First-principles data

OH-terminated amorphous HfO2 (6.7 OH nm⁻²), reaction O-[C2H6ClSi]* + Hf(NMe2)4 → O-Hf(NMe2)3* + [C2H6ClSi]NMe2 (Hf(NMe2)4 = tetrakis(dimethylamido)hafnium) at a full inhibitor layer of dichlorodimethylsilane (bound by SiMe2Cl2 + H* → SiC2H6Cl* + HCl; 3.3 per nm²), 1.19 nm² periodic slab model
functional: HSE06-D3(BJ)//r2SCAN+rVV10
remark: not checked against measurements; a higher saddle may lie on the way; an unconfirmed saddle; one patch of a glass that a learned potential made
ΔE‡ relative to the separated reactants: 0.86 eV
ΔE‡ (from the adsorbed state): 1.64 eV

bare Ru(0001) surface, reaction [C4H9S]* + Ta(NtBu)(NMe2)3 → NMe2* + [C4H9S]Ta(NtBu)(NMe2)2 (Ta(NtBu)(NMe2)3 = (tert-butylimido)tris(dimethylamido)tantalum) at a full inhibitor layer of butanethiol (bound by BuSH → C4H9S* + ½ H2; 5.7 per nm²), less one molecule per cell,, 1.57 nm² periodic slab model
functional: rev-vdW-DF2//r2SCAN+rVV10
remark: not checked against measurements; from a constrained structure, not a true saddle
ΔE‡ relative to the separated reactants: 4.75 eV
ΔE‡ (from the adsorbed state): 5.41 eV

α-cristobalite SiO2(101) with 4.9 NH2 per nm², tetrakis(ethylmethylamido)hafnium adsorbed, 1.63 nm² cell, gas at 10 Pa
functional: transition-state theory on r2SCAN+rVV10
remark: not checked against measurements; the slab has a lower form; the surface is metastable, as it has a lower form
log10 θ_mol,eq (fractional, non-reactive) at 250 °C: -9.4

clean TiN(100), reaction Mo(CO)6 → Mo(CO)5* + CO* at a full inhibitor layer of CF3COOH (bound by CF3COOH → C2O2F3* + ½ H2; 5.6 per nm²), less one molecule per cell,, 1.78 nm² periodic slab model
functional: r2SCAN+rVV10
remark: not checked against measurements
adsorbed-product state energy with respect to the isolated reactants: 0.07 eV

bare Cu(111) surface, bis(cyclopentadienyl)dimethylhafnium adsorbed on a full inhibitor layer of butanethiol (bound by BuSH → C4H9S* + ½ H2; 6.1 per nm²), cell footprint 1.48 nm², gas pressure set to 10 Pa
functional: transition-state theory on rev-vdW-DF2//r2SCAN+rVV10
remark: not checked against measurements; with estimated vibrations
log10 θ_mol,eq (fractional, non-reactive) at 250 °C: -10.8

bare W(110) surface, reaction HfCp2Cl2 → Hf(C5H5)2Cl* + Cl* (HfCp2Cl2 = dichlorobis(cyclopentadienyl)hafnium) at a full inhibitor layer of butanethiol (bound by BuSH → C4H9S* + ½ H2; 6.1 per nm²), cell footprint 1.48 nm², gas pressure set to 10 Pa
functional: transition-state theory on rev-vdW-DF2//r2SCAN+rVV10
remark: not checked against measurements; a structure isn't fully relaxed; a surface atom is drawn up, over an unknown barrier; from a constrained structure, not a true saddle; its electronic state is in doubt; with estimated vibrations
log10 of the rate constant from the adsorbed state in s⁻¹ at 250 °C: -62.0